Calculated properties

PBE gives B2 RhBe an enthalpy of formation of -0.60 eV/atom.
r2SCAN gives rubidium metaarsenite (space group Pbcm, No. 57) an enthalpy of formation of -1.64 eV/atom.